With DFT (PBE), we obtain for neutral interstitial vanadium in RuVSr3O7 (I4mm) (24-atom cell) (remark: doubtful) a density of states within about 0.4 eV of the Fermi energy of 0.489 states/eV per atom, a cell spin magnetic moment of 3.883 Bohr magnetons and a maximum atom-resolved spin moment of 1.585 Bohr magnetons. Calculations on the neutral Sn vacancy in SnGe4 (Cm) (30-atom cell) with DFT (r2SCAN) yield a density of states within about 0.4 eV of the Fermi energy of 0.221 states/eV per atom. Calculations on the neutral S vacancy (site 3 of 4) in NbW2VS8 (Pmm2) (24-atom cell) with PBE+D3(BJ) yield a density of states within about 0.4 eV of the Fermi energy of 0.380 states/eV per atom, a spin polarization around the Fermi energy of -12.47 % and a maximum atom-resolved spin moment of 0.617 Bohr magnetons. Calculations on Ta-site Zr in Mo2WTa (P2/m) (12.5% Zr) with DFT (PBE) yield a density of states within about 0.4 eV of the Fermi energy of 0.483 states/eV per atom. With vdW-DF-cx, we obtain for S-site Cl (next to 3 Mo) in MoTaS2Se2 (P3m1) (under -1.5% of biaxial strain in the (0001) plane, 25% Cl) (remark: doubtful: the average over energy may be far from the value at the Fermi level itself, and can even change the other way) a density of states within about 0.4 eV of the Fermi energy of 0.546 states/eV per atom. Calculations on Sb-site Ga in NaCl-type SnSb (1 in 16) with revPBE yield a density of states within about 0.4 eV of the Fermi energy of 0.459 states/eV per atom. With DFT (PBEsol), we obtain for Cu-site Pt in Al3CuCo (P3m1) (1 in 6) a density of states within about 0.4 eV of the Fermi energy of 0.337 states/eV per atom. With DFT (LDA), we obtain for neutral B on the P site (3-fold site) in InBP2 (P3m1) (36-atom cell) a density of states within about 0.4 eV of the Fermi energy of 0.136 states/eV per atom.